1. alpha-aluminium oxide in R3̄c, F_O, defects of charge +1 at 1×10²⁰ cm⁻³, 300 K, single-mode relaxation time approximation, no scattering by free electrons or holes: PBEsol (partly with r²SCAN force constants) + T-matrix and Boltzmann transport (remark: the same calculation in r2SCAN missed its lab check on dopants that give free carriers; the defect's scattering is probably a little low) phonon frequency (below which 50% of the heat is carried) 4.6 THz, phonon mean free path (below which 50% of the heat is carried) 52 nm
2. zinc-blende gallium(III) arsenide, Cuᵢ, defects of charge +1 at 1×10²⁰ cm⁻³, 300 K, single-mode relaxation time approximation, no scattering by free electrons or holes: HSE06 (partly with r²SCAN force constants) + T-matrix and Boltzmann transport (remark: the same calculation in r2SCAN missed its lab check on dopants that give free carriers; the defect's scattering is probably a little low; rough, as it relaxed to another structure than r2SCAN's; that move may be an artifact of one k-point) phonon frequency (below which 50% of the heat is carried) 1.8 THz, phonon mean free path (below which 50% of the heat is carried) 110 nm
3. 3C-silicon carbide in F4̄3m, Fe_C, neutral, off-site Fe, vacancy–interstitial-like, defect concentration 1×10²⁰ cm⁻³, 300 K, RTA: r²SCAN + T-matrix and Boltzmann transport (remark: this method missed its lab check; may not be converged in the phonon mesh) phonon frequency (below which 50% of the heat is carried) 1.9 THz, phonon mean free path (below which 50% of the heat is carried) 3900 nm
4. beta-gallia, vacant O lattice site, neutral defects on four-coordinate oxygen sites, 1 × 10^20 per cm³, at 300 K in the relaxation time approximation: r²SCAN + T-matrix and Boltzmann transport (remark: this method missed its lab check; a lower structure may have been missed; this charge state may not be the stable one) phonon frequency (below which 50% of the heat is carried) 2.1 THz, phonon mean free path (below which 50% of the heat is carried) 77 nm
5. wurtzite aluminum nitride, Mn_Al, charge q = 0, 2S = 4, n_def = 1×10²⁰ cm⁻³, T = 300 K, BTE-RTA: r²SCAN + T-matrix and Boltzmann transport (remark: this method missed its lab check; leaves out scattering by the defect's spin or reorientation) phonon frequency (below which 50% of the heat is carried) 3.3 THz, phonon mean free path (below which 50% of the heat is carried) 320 nm
6. cubic BAs in F-43m, F on As's site, charge +1, 1 unpaired electron, F relaxed off the site, no free-carrier scattering, 1e20 defects/cm³, 300 K, relaxation-time approximation: r²SCAN + T-matrix and Boltzmann transport (remark: this method missed its lab check on dopants that give free carriers; leaves out scattering by the defect's spin or reorientation) phonon frequency (below which 50% of the heat is carried) 1.7 THz, phonon mean free path (below which 50% of the heat is carried) 710 nm
7. zinc-blende Ge₀.₅Si₀.₅, Au_Si, ordered host, 1×10²⁰ defects per cm³ in charge state -1, at 300 K, within the RTA, excluding free-carrier scattering: HSE06 (partly with r²SCAN force constants) + T-matrix and Boltzmann transport (remark: the same calculation in r2SCAN missed its lab check on dopants that give free carriers; rough, as its electronic state depends on the k-points; the real, disordered material conducts heat much less well; the force constants are rough) phonon frequency (below which 50% of the heat is carried) 2.1 THz, phonon mean free path (below which 50% of the heat is carried) 77 nm
8. wurtzite beryllia in P6₃mc, Mg_Be, defects of charge -2 at 1×10²⁰ cm⁻³, 300 K, single-mode relaxation time approximation, no scattering by free electrons or holes: HSE06 (partly with r²SCAN force constants) + T-matrix and Boltzmann transport (remark: the same calculation in r2SCAN missed its lab check on dopants that give free carriers; the defect's scattering is probably a little low) phonon frequency (below which 50% of the heat is carried) 10 THz, phonon mean free path (below which 50% of the heat is carried) 23 nm
9. carbon (C) in Fd3̄m, Fe_C, neutral defects, 1 × 10²⁰ cm⁻³, 300 K, RTA: PBEsol (partly with r²SCAN force constants) + T-matrix and Boltzmann transport (remark: the same calculation in r2SCAN missed its lab check; from a small supercell, whose images affect the defect strongly) phonon frequency (below which 50% of the heat is carried) 5.9 THz, phonon mean free path (below which 50% of the heat is carried) 510 nm
10. wurtzite indium(III) nitride in P6₃mc, Zn_In, defects of charge -1 at 1×10²⁰ cm⁻³, 300 K, single-mode relaxation time approximation, no scattering by free electrons or holes: PBEsol (partly with r²SCAN force constants) + T-matrix and Boltzmann transport (remark: the same calculation in r2SCAN missed its lab check on dopants that give free carriers; the defect's scattering is probably a little low; the host's gap nearly or wholly closes in this functional) phonon frequency (below which 50% of the heat is carried) 2.0 THz, phonon mean free path (below which 50% of the heat is carried) 240 nm
11. cubic aluminium phosphide, Sn_P, defects of charge -1 at 1×10²⁰ cm⁻³, 300 K, single-mode relaxation time approximation, no scattering by free electrons or holes: PBEsol (partly with r²SCAN force constants) + T-matrix and Boltzmann transport (remark: the same calculation in r2SCAN missed its lab check on dopants that give free carriers; the defect's scattering is probably a little low) phonon frequency (below which 50% of the heat is carried) 3.1 THz, phonon mean free path (below which 50% of the heat is carried) 94 nm
12. MgO in Fm-3m, Ba on Mg's site, neutral, 1e20 defects/cm³, 300 K, relaxation-time approximation: PBEsol (partly with r²SCAN force constants) + T-matrix and Boltzmann transport (remark: the same calculation in r2SCAN missed its lab check) phonon frequency (below which 50% of the heat is carried) 6.3 THz, phonon mean free path (below which 50% of the heat is carried) 19 nm
13. zinc-blende BP in F-43m, As on P's site, neutral, 1e20 defects/cm³, 300 K, relaxation-time approximation: r²SCAN + T-matrix and Boltzmann transport (remark: this method missed its lab check) phonon frequency (below which 50% of the heat is carried) 3.6 THz, phonon mean free path (below which 50% of the heat is carried) 650 nm
14. zinc-blende InP in F-43m, Si on In's site, charge +1, no free-carrier scattering, 1e20 defects/cm³, 300 K, relaxation-time approximation: r²SCAN + T-matrix and Boltzmann transport (remark: this method missed its lab check on dopants that give free carriers; the defect's scattering is probably a little low) phonon frequency (below which 50% of the heat is carried) 1.2 THz, phonon mean free path (below which 50% of the heat is carried) 540 nm
15. silicon-I, Se_Si, net charge +1, 1 unpaired e⁻, 1E20 defects/cc, temperature 300 K, relaxation-time approx., free-carrier scattering omitted: PBEsol (partly with r²SCAN force constants) + T-matrix and Boltzmann transport (remark: the same calculation in r2SCAN missed its lab check on dopants that give free carriers; leaves out scattering by the defect's spin or reorientation; from a small supercell, whose images affect the defect strongly) phonon frequency (below which 50% of the heat is carried) 1.4 THz, phonon mean free path (below which 50% of the heat is carried) 1600 nm
16. BN in F-43m, interstitial Al, charge +3, no free-carrier scattering, 1e20 defects/cm³, 300 K, relaxation-time approximation: r²SCAN + T-matrix and Boltzmann transport (remark: this method missed its lab check on dopants that give free carriers; the defect's scattering is probably a little low) phonon frequency (below which 50% of the heat is carried) 4.7 THz, phonon mean free path (below which 50% of the heat is carried) 930 nm
17. ZnInGaO4 in R3m, interstitial Li, ordered model, charge +1, no free-carrier scattering, 1e20 defects/cm³, 300 K, relaxation-time approximation: PBEsol (partly with r²SCAN force constants) + T-matrix and Boltzmann transport (remark: the same calculation in r2SCAN missed its lab check on dopants that give free carriers; the defect's scattering is probably a little low; the real, disordered material conducts heat much less well) phonon frequency (below which 50% of the heat is carried) 1.5 THz, phonon mean free path (below which 50% of the heat is carried) 240 nm
18. zinc-blende indium(III) arsenide in F4̄3m, P_As, neutral defects, 1 × 10²⁰ cm⁻³, 300 K, RTA: HSE06 (partly with r²SCAN force constants) + T-matrix and Boltzmann transport (remark: the same calculation in r2SCAN missed its lab check) phonon frequency (below which 50% of the heat is carried) 1.1 THz, phonon mean free path (below which 50% of the heat is carried) 440 nm
19. zinc-blende gallium(III) phosphide in F4̄3m, RTA solution of the Boltzmann transport equation at 300 K: HSE06 (partly with r²SCAN force constants) + Boltzmann transport (3- and 4-phonon and isotope scattering) phonon frequency (below which 10% of the heat is carried) 0.71 THz, phonon frequency (below which 50% of the heat is carried) 2.1 THz, phonon frequency (below which 90% of the heat is carried) 3.5 THz
20. alpha-germanium, Niᵢ, neutral defects, 1 × 10²⁰ cm⁻³, 300 K, RTA: r²SCAN + T-matrix and Boltzmann transport (remark: this method missed its lab check; rough, as an atom is too loosely held to be harmonic) phonon frequency (below which 50% of the heat is carried) 1.1 THz, phonon mean free path (below which 50% of the heat is carried) 740 nm
21. wurtzite ZnO in P63mc, S on O's site, neutral, 1e20 defects/cm³, 300 K, relaxation-time approximation: r²SCAN + T-matrix and Boltzmann transport (remark: this method missed its lab check) phonon frequency (below which 50% of the heat is carried) 2.0 THz, phonon mean free path (below which 50% of the heat is carried) 120 nm
22. B3 aluminum antimonide, Si_Sb, defects of charge -1 at 1×10²⁰ cm⁻³, 300 K, single-mode relaxation time approximation, no scattering by free electrons or holes: HSE06 (partly with r²SCAN force constants) + T-matrix and Boltzmann transport (remark: the same calculation in r2SCAN missed its lab check on dopants that give free carriers; the defect's scattering is probably a little low) phonon frequency (below which 50% of the heat is carried) 1.3 THz, phonon mean free path (below which 50% of the heat is carried) 430 nm
23. beta-silicon nitride, As_Si, RTA at 300 K, 1×10²⁰ cm⁻³ defects in the -1 charge state, As displaced on relaxation into an interstitial–vacancy-like pair, without phonon–carrier scattering: r²SCAN + T-matrix and Boltzmann transport (remark: this method missed its lab check on dopants that give free carriers; the defect's scattering is probably a little low; may not be converged in the phonon mesh; this method makes the pure crystal's conductivity far too high) phonon frequency (below which 50% of the heat is carried) 2.7 THz, phonon mean free path (below which 50% of the heat is carried) 410 nm
24. bixbyite indium sesquioxide, Nb_In, In position of site symmetry C2, defect charge +2, defect density 1E20/cm³, 300 K, BTE-RTA, electron-phonon scattering not included: PBEsol (partly with r²SCAN force constants) + T-matrix and Boltzmann transport (remark: the same calculation in r2SCAN missed its lab check on dopants that give free carriers; the defect's scattering is probably a little low) phonon frequency (below which 50% of the heat is carried) 1.4 THz, phonon mean free path (below which 50% of the heat is carried) 130 nm
25. rutile SnO2 in P42/mnm, Ta on Sn's site, charge +1, no free-carrier scattering, 1e20 defects/cm³, 300 K, relaxation-time approximation: r²SCAN + T-matrix and Boltzmann transport (remark: this method missed its lab check on dopants that give free carriers; the defect's scattering is probably a little low) phonon frequency (below which 50% of the heat is carried) 2.8 THz, phonon mean free path (below which 50% of the heat is carried) 68 nm
26. zinc-blende aluminum arsenide in F4̄3m, Mgᵢ, defects of charge +2 at 1×10²⁰ cm⁻³, 300 K, single-mode relaxation time approximation, no scattering by free electrons or holes: PBEsol (partly with r²SCAN force constants) + T-matrix and Boltzmann transport (remark: the same calculation in r2SCAN missed its lab check on dopants that give free carriers; the defect's scattering is probably a little low) phonon frequency (below which 50% of the heat is carried) 1.5 THz, phonon mean free path (below which 50% of the heat is carried) 560 nm
27. monoclinic HfO2 in P21/c, Na on Hf's site, charge -3, no free-carrier scattering, 1e20 defects/cm³, 300 K, relaxation-time approximation: PBEsol (partly with r²SCAN force constants) + T-matrix and Boltzmann transport (remark: the same calculation in r2SCAN missed its lab check on dopants that give free carriers; the defect's scattering is probably a little low; the host's anharmonic force constants fit less well than usual) phonon frequency (below which 50% of the heat is carried) 2.1 THz, phonon mean free path (below which 50% of the heat is carried) 37 nm